First-principles data

Compound, System, Method, Remark, Result
free-standing (100) slab of tetragonal (P42/nmc) HfO2 with 8 cation layers, "indexed using lattice parameters 3.6, 3.6 and 5.2 Å, applied biaxial strain of -1.5%, nothing adsorbed", r²SCAN+rVV10, "this method missed its lab check; the film left that phase as it relaxed, and what it became depends on the search", "expansion (+) or contraction (−) of the 1–2 cation layer spacing relative to bulk (numbering starts at the outermost layer, both faces averaged) -33.0 %; expansion (+) or contraction (−) of the 2–3 cation layer spacing relative to bulk (numbering starts at the outermost layer, both faces averaged) 36.5 %; expansion (+) or contraction (−) of the 3–4 cation layer spacing relative to bulk (numbering starts at the outermost layer, both faces averaged) -25.0 %; expansion (+) or contraction (−) of the 4–5 cation layer spacing relative to bulk (numbering starts at the outermost layer, both faces averaged) 30.7 %"
a free-standing (001) film of 6 cation layers cut from tetragonal (P42/nmc) Hf0.5Zr0.5O2, "indexed on a 3.6 × 3.6 × 5.2 Å cell, Hf and Zr in alternate planes, with 1 × (O replaced by 2 Cl) on each face per 26 Å² cell", r²SCAN+rVV10, "not checked against measurements; the film left that phase as it relaxed, and what it became depends on the search", "expansion (+) or contraction (−) of the 1–2 cation layer spacing relative to bulk (numbering starts at the outermost layer, both faces averaged) -5.3 %; expansion (+) or contraction (−) of the 2–3 cation layer spacing relative to bulk (numbering starts at the outermost layer, both faces averaged) 0.1 %; expansion (+) or contraction (−) of the 3–4 cation layer spacing relative to bulk (numbering starts at the outermost layer, both faces averaged) 0.2 %"
"substrate-free ZrO2 film 6 cation layers thick, cut parallel to the (010) plane of the antipolar Pbca crystal", "indexed using lattice parameters 10.1, 5.3 and 5.1 Å, applied biaxial strain of +1.5%, nothing adsorbed", r²SCAN+rVV10, this method missed its lab check, "expansion (+) or contraction (−) of the 1–2 cation layer spacing relative to bulk (numbering starts at the outermost layer, both faces averaged) -4.0 %; expansion (+) or contraction (−) of the 2–3 cation layer spacing relative to bulk (numbering starts at the outermost layer, both faces averaged) 0.5 %; expansion (+) or contraction (−) of the 3–4 cation layer spacing relative to bulk (numbering starts at the outermost layer, both faces averaged) 0.4 %"